First-principles data

[GGA-PBEsol] Zr2Pt2GePb [R3m, #160] (remark: without LO-TO splitting): highest optical phonon frequency at Γ = 230 cm⁻¹